First-principles data

compound & symmetry & functional & result & lab value \\
\hline
monoclinic ZrO2 & P21/c & r2SCAN+rVV10 & density 5.84 g/cm³; energy above competing phases -375 meV/atom; cohesive energy 7.69 eV/atom & density = 5.89 g/cm³ (baddeleyite), cohesive energy = 7.63 eV per atom (monoclinic, atomization enthalpy at 298 K, thermochemical cycle) \\
Ta$_{3}$O$_{7}$F & Cmm2 & r2SCAN & density 8.43 g/cm³; energy above competing phases -1 meV/atom; cohesive energy 7.22 eV/atom & - \\
CaGe$_{2}$O$_{3}$ & Pnma & r2SCAN & density 4.27 g/cm³; energy above competing phases 302 meV/atom; cohesive energy 4.85 eV/atom & - \\
Zn4TeSe2S & I-42m & r2SCAN+rVV10 & density 5.25 g/cm³; energy above competing phases 20 meV/atom; cohesive energy 2.99 eV/atom & - \\
Sr$_{4}$RuPd & C2/c & r2SCAN & density 4.67 g/cm³; energy above competing phases 210 meV/atom; cohesive energy 2.96 eV/atom; states at Fermi level 0.55 per eV per atom & - \\
CrVMoO7 & P-1 & r2SCAN+U & density 3.70 g/cm³; energy above competing phases 5 meV/atom & - \\
Nd$_{2}$Cu$_{2}$Hg & P4/mbm & rev-vdW-DF2 & density 9.16 g/cm³; energy above competing phases 20 meV/atom; states at Fermi level 0.83 per eV per atom & - \\
Sc$_{2}$VCo$_{3}$ & R$\bar{3}$m & r2SCAN & density 6.40 g/cm³; energy above competing phases 43 meV/atom; cohesive energy 4.70 eV/atom; states at Fermi level 0.67 per eV per atom & - \\
Mg2C3 & C2/m & r2SCAN & density 2.59 g/cm³; energy above competing phases 112 meV/atom; cohesive energy 5.14 eV/atom & density = 2.58 g/cm³ (β, monoclinic) \\
TaNbO$_{2}$N$_{2}$ & C2/m & r2SCAN & density 6.84 g/cm³; energy above competing phases 41 meV/atom; cohesive energy 6.98 eV/atom & - \\
W$_{3}$B$_{2}$ & I4$_{1}$/amd & r2SCAN & density 16.59 g/cm³; energy above competing phases 28 meV/atom; cohesive energy 7.54 eV/atom; states at Fermi level 0.46 per eV per atom & - \\
1:2 ordered perovskite Ba$_{3}$MgNb$_{2}$O$_{9}$ & - & r2SCAN & density 6.19 g/cm³; energy above competing phases -57 meV/atom; cohesive energy 6.28 eV/atom & density = 6.236 g/cm³ (1:2 ordered hexagonal perovskite, theoretical density from lattice parameters) \\
CdSiP2 & I-42d & optB86b-vdW & density 3.95 g/cm³; energy above competing phases -82 meV/atom & density = 4 g/cm³ (chalcopyrite) \\
CuMgInTe$_{3}$ & Cm & r2SCAN+rVV10 & density 5.22 g/cm³; energy above competing phases 27 meV/atom; cohesive energy 3.22 eV/atom & - \\
MnCoP & Pnma & r2SCAN & density 7.10 g/cm³; energy above competing phases -103 meV/atom; cohesive energy 4.41 eV/atom; states at Fermi level 0.29 per eV per atom & - \\
AuAsSe & Pca2$_{1}$ & r2SCAN+D4 & density 8.23 g/cm³; energy above competing phases 17 meV/atom & - \\